* ordered Hf0.5Zr0.5O2 in Pc, #7, Sc–vacancy complex (Sc_Hf–V_O), O site, 2 Hf + 1 Zr neighbours at a mean 2.11 Å, net moment 0 μB at charge +1 and 1 μB at charge 0: r2SCAN meta-GGA generalized coordinate change ΔQ, charge states +1/0 2.77 amu^½ Å, maximum displacement of any atom between the q = +1 and q = 0 geometries 0.20 Å
* wurtzite GaN in P63mc, #186, P–vacancy complex (P_N–V_N), spin-polarized, total moment 0 μB at charge state +3 and 1 μB at charge state +2: HSE06 hybrid DFT (remark: one charge is never the lowest (negative U)) generalized coordinate change ΔQ, charge states +3/+2 4.08 amu^½ Å, maximum displacement of any atom between the q = +3 and q = +2 geometries 0.28 Å